Computed values

Compound; Functional; min. d(Ti-C) to the dissociating ligand, reactant structure [angstrom]; Maximum Ti-C distance to the leaving ligand in the reactant [angstrom]; Total Wiberg-Mayer bond order to the leaving ligand; Q_Bader(L), L = leaving ligand, reactant geometry [e]; ΔE_elec for dissociation into unrelaxed fragments [kJ mol⁻¹]
gas-phase reaction Ti(C5Me5)(OMe)3 → Ti(OMe)3 + C5Me5; PBE0-D3(BJ); 2.358; 2.402; 1.10; -0.39; 404